{"compound": "Cu", "space_group": "Fm-3m", "system": "Mo-N pair (Mo on Cu's site and interstitial N), 108-site supercell", "method": "PBEsol on rescaled r2SCAN geometries", "remark": "not checked against measurements; only an order of magnitude, with no vibrational entropy", "common logarithm of the equilibrium pair formation constant at 100 °C (pairs over the product of unbound solutes, each normalised per host atom, at infinite dilution)": 18.9, "common logarithm of the equilibrium pair formation constant at 400 °C (pairs over the product of unbound solutes, each normalised per host atom, at infinite dilution)": 10.8}